| Compound | Case | Functional | Remark | Result |
|---|---|---|---|---|
| HfO2 (amorphous, 6.7 surface OH per nm²) | surface O atom (bonded to H and Hf, and to Hf of the adsorbate; donating an H bond to O; 0.9 Å below the adsorbate-free surface's top heavy atom) beside the adsorbed product of the step O-H* + O-Hf(NEtMe)3* → (O)2Hf(NEtMe)2* + HNEtMe (earlier: Hf(NEtMe)4 binds at O-H and loses NEtMe as HNEtMe), coverage = 0.84/nm2 | HSE06 ΔSCF on r2SCAN+rVV10 geometries | its lab check passed, but had no case like this; one small patch, and a learned potential made the glass; the product may have lower forms | O 1s binding energy (referenced to the vacuum level of the adsorbate-free surface, calibrated to one measured line) 536.26 eV; O 1s core-level shift with respect to the substrate line 1.91 eV |
| α-cristobalite SiO2 (101) with silanol number αOH = 4.9 nm⁻² (single silanols) | O atom (in C6H18N3O3Zr; bonded to H and O; donating an H bond to O) of the adsorbed product of the step O-Zr(NMe2)3* + O3 → O-Zr(NMe2)2(NMeCH2-OOOH)* (earlier: Zr(NMe2)4 binds at O-H and loses NMe2 as HNMe2), coverage = 0.61/nm2 | r2SCAN ΔSCF on r2SCAN+rVV10 geometries | its lab check passed, but had no case like this; the product may have lower forms; less sure, as electrons probably drifted into a level that the hole pulls down | O 1s binding energy (referenced to the vacuum level of the adsorbate-free surface, calibrated to one measured line) 539.25 eV; O 1s core-level shift with respect to the substrate line 1.28 eV; O 1s final-state shift vs. the substrate line -0.28 eV |